Simulation summary

[r2SCAN] nickel titanium telluride (NiTiTe₂) [P-3m1, #164], no spin: density = 7.47 g/cm³, cohesive energy = 3.95 eV/atom, states at Fermi level = 0.362 per eV per atom
[r2SCAN] intermetallic ErZr₃Ru₄ [Im-3m, #229]: density = 9.96 g/cm³, energy above competing phases = 20 meV/atom, states at Fermi level = 0.26 per eV per atom